DFT results

1. Si2CN4 in Aea2, iron-on-silicon substitution: DFT-HSE06 d_min(Fe–N), q = -2 1.95 angstrom, Fe displacement from the ideal lattice site, charge state -2 0.26 angstrom